Calculated properties

Task: estimate the band alignment (HSE06, as a correction to r2SCAN+rVV10) result for a (0001) slab of trigonal K2TeO3 (space group No. 147) (against: Si) (remark: about 0.6 eV less on a face of like energy).
Answer: HSE06 conduction band offset at the most stable surface relative to Si 4.43 eV